Calculated properties

Compound, Symmetry, Method, Remark, Result
Rb2GeB4O9, "P2_1, #4", r²SCAN, -, "mh* along a 20 m_e; m*h,b 43 m_e"
MoHf2, "I4/mmm, #139", r²SCAN, -, unscreened Drude plasma frequency ħω_p 4.81 eV; lowest bare plasma energy over all polarisations 4.15 eV; energy of the lowest plasmon mode 13.62 eV; fraction of incident sunlight absorbed by an opaque specimen 44 %; light transmittance τv of a 10 nm layer 30 %; spectral width of the indefinite-permittivity range 0.00 eV
AuLa3N, "Pnma, #62", r2SCAN+rVV10, -, 5d-projected electron count per La site in the occupied bands 2.0; barycentre of the filled part of the La 5d band referenced to the Fermi energy -1.86 eV; 4f-projected electron count per La site in the occupied bands 0.2; barycentre of the filled part of the La 4f band referenced to the Fermi energy -2.13 eV; 5d-projected electron count per Au site in the occupied bands 9.4; barycentre of the filled part of the Au 5d band referenced to the Fermi energy -4.89 eV
Ca2Ni4InGe3, P-4m2, r²SCAN, -, first-neighbor distance r(Ni–Ge) 2.34 Å; first-neighbor distance r(Ni–In) 2.52 Å; first-neighbor distance r(Ca–Ni) 3.14 Å
MnNbRhSe4, Cm, HSE06, -, computed VBM–CBM gap 0.0 eV
NpZnCsTe3, "Cmcm, #63", r2SCAN+rVV10, -, absolute value of the nuclear quadrupole coupling constant of zinc 9.40 MHz; Zn NQR frequency ν_NQR (highest line) 2.72 MHz
La2Ti3O9, I23, r²SCAN, -, principal EFG component Vzz at the La site 28.7 ×10²¹ V/m²; lanthanum electric field gradient (EFG) asymmetry parameter 0.00; absolute value of the nuclear quadrupole coupling constant of lanthanum 143 MHz; La NQR frequency ν_NQR (highest line) 30.7 MHz; principal EFG component Vzz at the Ti site 2.45 ×10²¹ V/m²; titanium electric field gradient (EFG) asymmetry parameter 0.86
In3Rh2Ca, "Cmcm, #63", r²SCAN, -, computed VBM–CBM gap 0.0 eV
Pt6PdCa2SrB2, "R-3m, #166", r²SCAN, "metallic, and in good metals electrons carry most of the heat", "B/G ratio 2.26; longitudinal sound velocity 4.33 km s⁻¹; vt 2.28 km s⁻¹; mean sound speed 2.55 km s⁻¹; Debye temperature 297 K; κph,min 0.75 W m-1 K-1"
AgPdYSi2, "I-4m2, #119", r²SCAN, -, principal EFG component Vzz at the Si site -0.15 ×10²¹ V/m²; silicon electric field gradient (EFG) asymmetry parameter 0.69
Pt2MnTe6, "C2/m, #12", r2SCAN+rVV10, -, Mn local moment 3.69 μB
Sr2BaO, "Fd-3m, #227", r2SCAN+rVV10, -, d ln μ/d ln V of the magnetic moment μ -0.22; bulk modulus −V(∂P/∂V) 25.7 GPa